Simulation summary

According to r2SCAN+rVV10, the band of the twist of SiH2 bonded to two Si (mixed with the rock of SiH3 bonded to Si; one mode per cell) at the reacting site after the step Si2H6(g) → Si2H5* + H* (at two bonded surface atoms (bare Si and bare Si)) on otherwise H-covered Si(110) (1.3 nm² cell) (remark: the product may have lower forms) has a harmonic wavenumber of 705 cm^-1 and a harmonic frequency ω of the deuterated analog (D for H) of 514 cm^-1.